Computed values

neutral N atom interacting with a neutral Na atom in vacuum, lowest electronic state found, unrestricted calculation by scalar-relativistic r2SCAN → number of excess majority-spin electrons at a distance of 0.3 Å 2, number of excess majority-spin electrons at a distance of 0.35 Å 2, number of excess majority-spin electrons at a distance of 0.4 Å 2, number of excess majority-spin electrons at a distance of 0.45 Å 2, number of excess majority-spin electrons at a distance of 0.5 Å 2, number of excess majority-spin electrons at a distance of 0.6 Å 2
(010) 180° DW in polar Pca21-phase Zr0.982Si0.018O2, tetragonal distortion pattern reversed across the wall, polar layers aligned, Pbca-like at the wall, single random configuration of 168 sites by PBEsol on r2SCAN+rVV10 geometries (remark: not checked against measurements) → areal energy density of the domain wall -14 mJ/m²
adsorbed PtCl2 on the Si-terminated (011) facet of PtSi (axes chosen so that b < a < c) by detailed balance with unit sticking on r2SCAN+rVV10//rev-vdW-DF2 (remark: the same calculation in rev-vdW-DF2 missed its lab check on binding energies) → desorption rate constant at 200 °C, log10(k/s⁻¹) -34.4, desorption rate constant at 300 °C, log10(k/s⁻¹) -25.6, desorption rate constant at 400 °C, log10(k/s⁻¹) -19.5
titanium trialuminide (I4/mmm, no. 139), V_Al–O complex, most stable of the nonequivalent Al vacancy sites, O with 2 Al and 2 Ti neighbors by DFT-r2SCAN → q_Bader(O) -1.64 e, volume of the O atom's Bader basin 12.8 Å³
reaction CHC(CF3)O* + O* → CC(CF3)O* + OH* on the Ir(111) surface by r2SCAN+rVV10//rev-vdW-DF2 (remark: not checked against measurements) → surface reaction energy ΔE, each adsorbate in its own cell 0.28 eV
amorphous Ga2O3, mean spectrum of 8 random O atoms, defect-free, quenched sample 1, 1 eV broadening, energy scale calibrated to ZnO's measured peak by r2SCAN with a full core hole (remark: not checked against measurements; a learned potential made the glass) → O K-edge XAS peak cross-section (1st of 2 peaks) 1.04 Mb, σ_peak (O K-edge, 2nd of 2 peaks) 0.93 Mb
(101) facet of SiO2 (α-cristobalite) terminated by NH2 at an areal density of 4.9 nm⁻², band of the wag of NH2 bonded to Hf and Si (the higher in wavenumber of 2 such; one mode per cell) at the reacting site after the step N-H* + HfCl4 → N-HfCl3* + HCl, computational cell 1.6 nm² in area by r2SCAN+rVV10 (remark: one of several forms of this termination; the product may have lower forms) → proportion of the band due to the named motion 79 %
the gas-phase dissociative electron attachment e⁻ + SeH(NCO) → SeH⁻ + NCO by ωB97M-V//ωB97X-D3(BJ) (remark: not checked against measurements) → thermochemical threshold at 0 K 0.36 eV